Simulation summary

a single Mn adatom on bare C54-TiSi2(001), unreacted with the surface
functional: r²SCAN+rVV10
remark: this method missed its lab check; rests on an intact structure that is metastable against reacting with the surface; the thin slab distorts; the surface is metastable, as it has a lower form
energy gain on adsorption of an isolated atom, E(slab) + E(free atom) − E(adatom/slab): 2.49 eV

a single Nb adatom on bare α-Al2O3(0001), unreacted with the surface
functional: rev-vdW-DF2
remark: the same calculation in r2SCAN+rVV10 missed its lab check; the program warned about an electronic state
energy gain on adsorption of an isolated atom, E(slab) + E(free atom) − E(adatom/slab): 3.45 eV

single Co adatom on bare CoSi2(111), ending in a Si-Co-Si trilayer, unreacted with the surface
functional: RPBE
remark: the same calculation in r2SCAN+rVV10 missed its lab check
energy gain on adsorption of an isolated atom, E(slab) + E(free atom) − E(adatom/slab): 4.87 eV

a single Nb adatom on Co(0001), unreacted with the surface
functional: r²SCAN+rVV10
remark: this method missed its lab check
energy gain on adsorption of an isolated atom, E(slab) + E(free atom) − E(adatom/slab): 5.51 eV

single Fe atom adsorbed on the pristine β-Si3N4(0001) surface, unreacted with the surface
functional: r²SCAN+rVV10
remark: this method missed its lab check; the surface is metastable, as it has a lower form
energy gain on adsorption of an isolated atom, E(slab) + E(free atom) − E(adatom/slab): 4.83 eV

single Nb adatom on hydroxylated monoclinic HfO2(-111), with 2.3 terminal OH and 2.3 bridging OH per nm², unreacted with the surface
functional: DFT-PBEsol
remark: the same calculation in r2SCAN+rVV10 missed its lab check; the program warned about an electronic state
energy gain on adsorption of an isolated atom, E(slab) + E(free atom) − E(adatom/slab): 3.12 eV

single Sb adatom on clean MgO(100), unreacted with the surface
functional: rev-vdW-DF2
remark: the same calculation in r2SCAN+rVV10 missed its lab check
energy gain on adsorption of an isolated atom, E(slab) + E(free atom) − E(adatom/slab): 0.70 eV

Mn/H/Si(100)-(2×1) (single Mn adatom, one H per dimer atom), including any reaction with the surface
functional: rev-vdW-DF2
remark: the same calculation in r2SCAN+rVV10 missed its lab check; an atom lies within the surface; it reacts with the surface, and a lower structure may well be missing
energy gain on adsorption of an isolated atom, E(slab) + E(free atom) − E(adatom/slab): 2.04 eV

single Pd adatom on bare rutile TiO2(110), unreacted with the surface
functional: DFT-PBEsol
remark: the same calculation in r2SCAN+rVV10 missed its lab check; depends on the slab's thickness
energy gain on adsorption of an isolated atom, E(slab) + E(free atom) − E(adatom/slab): 1.86 eV

single Co atom on pristine α-MoO3(010), unreacted with the surface
functional: r²SCAN+rVV10
remark: this method missed its lab check; an atom lies within the surface
energy gain on adsorption of an isolated atom, E(slab) + E(free atom) − E(adatom/slab): 4.48 eV

a single Mo adatom on bare monoclinic WO3(001), unreacted with the surface
functional: HSE06+D3(BJ)//r²SCAN+rVV10
remark: the same calculation in r2SCAN+rVV10 missed its lab check; an atom lies within the surface; rests on an intact structure that is metastable against reacting with the surface
energy gain on adsorption of an isolated atom, E(slab) + E(free atom) − E(adatom/slab): 3.83 eV